Task: estimate the r²SCAN ΔSCF on r²SCAN+rVV10 geometries result for a C atom (in C3H9Si; bonded to 3 H and Si; one of 3 alike) of the adsorbed product of the step O-H* + SiMe3Cl → O-SiMe3* + HCl on α-cristobalite SiO2(101) with 4.9 single silanols per nm² (coverage 0.61 per nm²) (remark: its lab check passed, but had no case like this; the product may have lower forms).
Answer: core-level C 1s binding energy (from the vacuum level of the adsorbate-free surface, calibrated to one measured line) 289.59 eV